First-principles data

formula & symmetry & case & theory & remark & highest optical phonon frequency at Γ [cm^-1] \\
\hline
TiS$_{2}$ & P$\bar{3}$m1, #164 & +1.5% biaxial strain parallel to (0001) & GFN1-xTB (tight binding) & doubtful: it relaxed to a cell whose proportions differ from the given one's by over 8%; without LO-TO splitting & 307 \\
WS$_{2}$ & - & two-dimensional (2D) nanosheet, both in-plane lattice constants changed by +3% & GGA-PBE & without LO-TO splitting & 414 \\
Sb$_{2}$Se$_{2}$Te & R$\bar{3}$m, #166 & +3% biaxial strain parallel to (0001) & MACE-MPA-0+D3(BJ) (machine-learned potential) & without LO-TO splitting & 189 \\
ZrTaAl$_{4}$ & Imma, #74 & - & MACE-MPA-0 (machine-learned potential) & without LO-TO splitting & 333 \\
MgZnSe$_{2}$ & R3m, #160 & - & GGA-PBE & without LO-TO splitting & 282 \\
WNi$_{2}$Al & Fm$\bar{3}$m, #225 & - & MACE-MPA-0 (machine-learned potential) & without LO-TO splitting & 270 \\
WMoS$_{4}$ & P$\bar{6}$m2, #187 & - & PBE+D3(BJ) & without LO-TO splitting & 467 \\
Cd$_{3}$Se$_{2}$Te & Cmc2$_{1}$, #36 & - & bond-order (force field) & without LO-TO splitting & 223 \\
SrPbPI & Pmm2, #25 & - & PET-OMAD-S+D3(BJ) (machine-learned potential) & without LO-TO splitting & 283 \\
half-Heusler YPtBi & - & - & DFT-LDA & without LO-TO splitting & 172 \\
CuAu-type InGaAs$_{2}$ & - & under uniaxial strain of +1% in the [110] direction & PET-OMat-S (machine-learned potential) & without LO-TO splitting & 228 \\
AuScSe$_{2}$ & P3m1, #156 & (11$\bar{2}$0)-plane biaxial strain: +2.4%, cell clamped out of plane & GGA-PBEsol & without LO-TO splitting & 281 \\